First-principles data

Nb1 Rh1 (P4/mmm)
functional: PBEsol
formation energy per atom: -0.43 eV atom⁻¹

Pd2 Sn7 Y3 (R-3m)
functional: r2SCAN
formation energy per atom: -0.34 eV atom⁻¹

Hf1 Mo8 (I4/mmm)
functional: PET-OMat-S (machine-learned potential)
formation energy per atom: -0.05 eV atom⁻¹

Ag1 Al1 Ba1 F6 (P312)
functional: PET-MAD-S 1.6 (machine-learned potential)
formation energy per atom: -3.39 eV atom⁻¹

Al1 Fe2 Rh2 Ti2 Zn1 (P-4m2)
functional: BEEF-vdW
formation energy per atom: -0.56 eV atom⁻¹

Hf1 Se6 Zr2 (P-31c)
functional: PET-OMat-S+D3(BJ) (machine-learned potential)
formation energy per atom: -1.34 eV atom⁻¹

Al1 Au1 Ni2 (F-43m)
functional: r2SCAN
formation energy per atom: -0.25 eV atom⁻¹

Fe2 Pd6 V1 (Fmmm)
functional: BEEF-vdW
remark: doubtful: it includes the strain energy of another functional's geometry
formation energy per atom: -0.12 eV atom⁻¹

Fe3 Ni3 Pt2 (R3m)
functional: PET-OMat-S (machine-learned potential)
formation energy per atom: -0.02 eV atom⁻¹

P3AsS6 (P21/m)
functional: r²SCAN+D3(BJ)
remark: doubtful: it includes the strain energy of another functional's geometry
formation energy per atom: -0.08 eV atom⁻¹

Be1 Hg3 S1 Te3 (Pmm2)
functional: r2SCAN
formation energy per atom: -0.23 eV atom⁻¹

Fe2 Ni3 Pt1 Re4 (P4mm)
functional: rMS-RPBEl
remark: doubtful: it includes the strain energy of another functional's geometry
formation energy per atom: 0.11 eV atom⁻¹

Cd1 Hg4 Mg2 Te7 (R3m)
functional: PBEsol
formation energy per atom: -0.36 eV atom⁻¹

Ga1 Hf6 In1 N1 (P3m1)
functional: HSE06
formation energy per atom: -0.55 eV atom⁻¹

Co2SbPO6 (Cmcm)
functional: PBEsol
remark: not the ground state
formation energy per atom: -1.41 eV atom⁻¹

Cu1 Ni7 Pt1 Ru3 (Pmmm)
functional: HSE06
formation energy per atom: 0.35 eV atom⁻¹

Co8 Nb1 Ta1 W2 (P3m1)
functional: r2SCAN
formation energy per atom: 0.08 eV atom⁻¹

Fe5Ge (P-3m1), spins ferromagnetic
functional: r2SCAN
remark: doubtful
formation energy per atom: -0.05 eV atom⁻¹

Sc1 Se2 (Pmmn)
functional: PBEsol
formation energy per atom: -1.36 eV atom⁻¹

Cu1 P2 Se6 Y1 (P-31c)
functional: rev-vdW-DF2
formation energy per atom: -0.51 eV atom⁻¹

Cr3 Mg1 Se8 V1 (R3m)
functional: r2SCAN
formation energy per atom: -0.88 eV atom⁻¹

In5 Ni1 Pd8 (Amm2)
functional: r2SCAN
formation energy per atom: -0.45 eV atom⁻¹

Cu3 Mg2 Si4 Sr2 Zn1 (Cm)
functional: PBEsol+D3
remark: doubtful: it includes the strain energy of another functional's geometry
formation energy per atom: -0.30 eV atom⁻¹

Ba1 Ga2 In1 Zn1 (I-4m2)
functional: BLYP
remark: doubtful: it includes the strain energy of another functional's geometry
formation energy per atom: -0.37 eV atom⁻¹